Calculated properties

[r2SCAN on r2SCAN+rVV10 geometries] Ru(0001) slab with an ordered (2×2) overlayer of O adatoms in threefold hcp positions (¼ monolayer), surface Ru atom (bonded to O and 9 Ru, and to Cl of the adsorbate; 1.1 Å below the adsorbate-free surface's top heavy atom; one of 6 alike) beside reacted GaCl3 (split into ClGa (on Ru) and 2 × Cl (on Ru)), areal coverage of 0.99 per square nanometer (remark: other products may be lower): Bader charge of Ru (ground state) = 0.35 e, Bader charge of Ru (with the core hole, counting its charge) = 0.02 e, range of the initial-state Ru 3d5/2 shifts over the like atoms (highest less lowest) = 0.05 eV